Simulation summary

Compound; Space group; expt.; Method; Result
In2Pd8Po; P4/mmm; -; Ziman's formula (on r²SCAN's electron-phonon coupling, with PBEsol's spin-orbit correction); r2SCAN phonon-limited temperature coefficient of resistivity α at 300 K with any correction for spin-orbit coupling 0.347 % per K
HgIn4P4S; I-4; -; DFT (r2SCAN); total magnetic moment per atom 0.00 μB per atom
W17O47; P2/m; -; r²SCANh; total magnetic moment per atom 0.03 μB per atom
GaAl2Te3 (gallium aluminum telluride); C2/m; -; DFT (r2SCAN); volume 32.8 A^3/atom
YAl3O6 (yttrium aluminum oxide); C2/c; -; DFT (r2SCAN); heat of formation -3.45 eV atom⁻¹
MgBe2Se3 (magnesium beryllium selenide); Cmc21; -; DFT (r2SCAN); theoretical minimum vertical gap between the valence and conduction bands 4.09 eV
Mg5Pd6Ag4Si16 (magnesium palladium silver silicide); F-43m; -; DFT (r2SCAN); theoretical bandgap 0.00 eV
LiAl; Pm-3m; LiAl (δ, cubic, Fd-3m): density = 1.725 g/cm³; DFT (r2SCAN); "density ρ 1.84 g/cm3; E_compound − E_competing phases 108 meV atom⁻¹; cohesive energy 2.67 eV atom⁻¹; density of states at the Fermi level 0.23 per eV per atom"